Within r2SCAN, a Hf-on-Al substitution next to a Si-on-Al substitution (Hf_Al–Si_Al) in alpha-Al2O3 (most stable geometry for each charge state) (remark: the pair may not be bound; not checked against measurements) is found to have a lowest principal value of the elastic dipole tensor for q = +2, E_F = E_VBM (positive = expansive) of 7.6 eV, an elastic dipole tensor, middle principal component, q = +2, E_F at VBM, positive if the defect expands the lattice of 10.4 eV and a highest elastic dipole principal value for the defect with charge +2, Fermi level at the top of the valence band (expansion positive) of 23.1 eV.